{"formula": "amorphous SiO₂ with 4.1×10¹⁴ OH/cm²", "case": "Mo(CO)6 adsorbed on a full inhibitor layer of HCOOH (bound by HCOOH + OH* → CHO2* + H2O; 4.1 per nm²), less one molecule per cell,, supercell area of 1.45 nm²", "xc": "transition-state theory on optB88-vdW//r²SCAN+rVV10", "remark": "not checked against measurements; one patch of a glass that a learned potential made; the slab has a lower form; with estimated vibrations", "Arrhenius activation energy of molecular desorption (250 °C) [eV]": 0.93, "log10 of the rate constant of molecular desorption in s⁻¹ (150 °C)": 5.3, "log10 of the rate constant of molecular desorption in s⁻¹ (250 °C)": 7.5, "log10 of the rate constant of molecular desorption in s⁻¹ (350 °C)": 8.9}
{"formula": "bare TiN(100) surface", "case": "MoCl5 adsorbed on a full inhibitor layer of benzotriazole (bound by benzotriazole → C6H4N3* + ½ H2; 5.0 per nm²), supercell area of 1.78 nm²", "xc": "transition-state theory on r²SCAN+rVV10", "remark": "not checked against measurements; its electronic state is in doubt; the adsorbed precursor is ionized, so this holds only at about one per cell; with estimated vibrations", "Arrhenius activation energy of molecular desorption (400 °C) [eV]": 1.10, "log10 of the prefactor of molecular desorption in s⁻¹ (400 °C)": 16.8, "log10 of the rate constant of molecular desorption in s⁻¹ (250 °C)": 6.2, "log10 of the rate constant of molecular desorption in s⁻¹ (400 °C)": 8.6, "log10 of the rate constant of molecular desorption in s⁻¹ (550 °C)": 10.1}